Crystal; Symmetry; System; Functional; Remark; Result
rhombohedral AlLaO3; R-3c; (Hf_Al–H_i) defect complex, charge-state-specific ground-state geometry; hybrid DFT (HSE06); "rough, as the host's stress is far from linear; the supercell may bias an open shell's anisotropy; it may have changed its form; not checked against measurements"; "transition level above the valence band top at -2% biaxial strain in the (001) plane (+1/0) 2.046 eV; transition level above the valence band top at +1% strain under uniaxial stress along [100] in the most favourable orientation (+1/0) 1.838 eV"
monoclinic ZrO2; -; (Cl_O–La_Zr) defect complex, charge-state-specific ground-state geometry; hybrid DFT (HSE06); "its two charges lie on unlike sites or axes; it may have changed its form; not checked against measurements"; transition level above the valence band top at -2% biaxial strain in the (001) plane (+2/0) 1.029 eV
baddeleyite-type HfO2; -; (C_O–La_Hf) defect complex, charge-state-specific ground-state geometry; hybrid DFT (HSE06); "the supercell may bias an open shell's anisotropy; its two charges lie on unlike sites or axes; it may have changed its form; not checked against measurements"; transition level above the valence band top at -2% biaxial strain in the (001) plane (-1/-2) 4.014 eV